Calculated properties

rhombohedral La6ZrO12 (No. 148), neutral Cu(i) center, 38-atom supercell; r²SCAN; DOS within ~0.4 eV of E_F 0.245 states/eV per atom; spin polarisation of the electronic states near the Fermi level -14.40 %; net μ_spin per cell 1 μB; maximum local spin moment 0.421 μB
rhombohedral Mg2HgZn2Se5 (No. 160), (11-20)-oriented surface, 8.3-Å-thick slab; HSE; calculated minimum direct band gap 2.526 eV
tetragonal Ta2AuAl (No. 123), Ge(Al) center, sublattice concentration 1/8; r²SCAN; DOS within ~0.4 eV of E_F 0.491 states/eV per atom
BaAg2Al (P63/mmc), (10-10) surface, 4.0 Å film; GGA-PBEsol; vacuum work function 3.51 eV
triclinic MgMnBr6 (No. 2); GGA-PBEsol (remark: doubtful: it relaxed to a cell whose proportions differ from the given one's by over 8%); hole effective mass (harmonic mean over directions) 0.622 mₑ; maximum local spin moment 2.840 μB
KRh2As2 (I4/mmm), (100) surface, 7.9 Å film; r2SCAN+SOC; DOS within ~0.2 eV of E_F 0.665 states/eV per atom
hexagonal ZrCr6Ge6 (No. 191), (10-11)-oriented surface, 11.5-Å-thick slab; r²SCAN; surface energy σ 1.80 J/m2
tetragonal GeS2 (No. 122), neutral Ge(i) center, 30-atom supercell; evGW0@r2SCAN; calculated max. energy gap near E_F 2.882 eV; calculated HOMO-LUMO gap 2.882 eV [experiment: undoped GeS2 (amorphous): optical gap 3.15 eV]
Hf2GaC (R-3m), (11-20) surface, 6.5 Å film; r2SCAN+SOC (remark: doubtful: it includes the strain energy of another functional's geometry); surface energy σ 2.52 J/m2
Sc3Cu4Si4 (C2/m), Pb substituting for Si (3-fold site), 1 in 12; SevenNet-0 (machine-learned potential); substitution energy E_sub 1.68 eV
tetragonal Ga2Al (No. 123), (001)-oriented surface, 18.4-Å-thick slab; PBEsol+SOC; vacuum work function 4.29 eV
cubic BaCa3Pd (No. 221), neutral Ca(Ba) center, 35-atom supercell; r²SCAN; mean outward relaxation of the nearest neighbours around the defect -0.091 Å; largest displacement of a host atom 0.096 Å